Computed values

Formula, System, Method, C_Q(⁶⁷Zn) [MHz], Asymmetry of the EFG tensor, Local spin population from Voronoi analysis [electrons], Integrated s spin density inside the atomic PAW sphere [electrons], p-orbital spin population in the atom's PAW sphere [electrons], Atomic d spin population ρ_d (PAW sphere) [electrons]
wurtzite ZnO, "complex of a Zn-site vacancy and H at an interstitial site, charge +1, spin 1, about Cs symmetry, nucleus: Zn with 4 O at 1.94 to 2.01 Å, 2.01 Å from the atom with the most spin, mean of 2 alike, the lower in isotropic coupling's size of 2 such", DFT-HSE06, 17.5, 0.28, 0.005, -0.005, -0.006, 0.017